{"compound": "Si2GeN4 (010) surface", "space_group": "P2_1/m", "system": "slab thickness = 7.4 Å", "method": "HSE06 hybrid DFT", "calculated smallest direct gap [eV]": 2.267}
{"compound": "CsCdAs (100) surface", "space_group": "P4/nmm", "system": "slab thickness = 13.8 Å", "method": "MS1", "calculated smallest direct gap [eV]": 0.644}
{"compound": "AgAlTe2", "system": "(010) film, about 9 Å thick ({110} on the underlying cubic axes), with Se for the outermost Te", "method": "HSE06 hybrid DFT", "calculated smallest direct gap [eV]": 1.898}
{"compound": "TlGeSbBr6 (11-20) surface", "space_group": "P312", "system": "slab thickness = 14.3 Å", "method": "HSE06 hybrid DFT", "remark": "doubtful: the cells may differ in a second way, such as a distortion that only some of them made, so their differences needn't come from the stated change", "calculated smallest direct gap [eV]": 3.129}
{"compound": "ScBi4SbTe9", "space_group": "Cm", "method": "HSE06+D3(BJ)", "calculated smallest direct gap [eV]": 1.291}
{"compound": "hexagonal LaH3O3", "space_group": "P63/m", "system": "(0001) surface, 3.8 Å film", "method": "HISS", "calculated smallest direct gap [eV]": 6.723}
{"compound": "RbAg2Cl3", "space_group": "Immm", "method": "HSEsol", "calculated smallest direct gap [eV]": 3.482}
{"compound": "Cs2PoI6", "space_group": "Fm-3m", "method": "HSE06 hybrid DFT", "calculated smallest direct gap [eV]": 2.748}
{"compound": "PbCO2Cl (110) surface", "space_group": "C2/m", "system": "slab thickness = 4.1 Å", "method": "BLYP", "calculated smallest direct gap [eV]": 3.569}
{"compound": "LiPoO2Br (010) surface", "space_group": "P2_1/m", "system": "slab thickness = 6.1 Å", "method": "HSEsol", "calculated smallest direct gap [eV]": 3.832}
{"compound": "Rb5Au3O2", "space_group": "Pbam", "system": "(100) surface, 11.0 Å film", "method": "HSE06 hybrid DFT", "calculated smallest direct gap [eV]": 1.723}
{"compound": "Ac2S2Te", "space_group": "P-3m1", "method": "HSE06 hybrid DFT", "calculated smallest direct gap [eV]": 3.385, "hole mass (harmonic mean over directions) [m_e]": 0.515}